DFT results

Task: estimate the r²SCAN result for Cl trapped at a vacancy of Ti in Ti2CN in I41/amd (Cl next to 5 Ti and 4 C and 5 N, host C displaced off the lattice sites).
Answer: vibrational energy ħω of Cl in the fixed host (lowest of three modes) 29 meV, vibrational energy ħω of Cl in the fixed host (middle of three modes) 45 meV and vibrational energy ħω of Cl in the fixed host (highest of three modes) 46 meV

Q: What does r²SCAN give for interstitial Cl diffusion in AlTi2C in P6_3/mmc (transition state (highest barrier) for (001) in-plane diffusion, Cl surrounded by 3 Al, 3 Ti, 1 C, host Al off its lattice positions)?
A: The vibrational energy ħω of Cl in the fixed host (lowest of three modes) is 22 meV, the vibrational energy ħω of Cl in the fixed host (middle of three modes) is 23 meV and the vibrational energy ħω of Cl in the fixed host (highest of three modes) is 28 meV.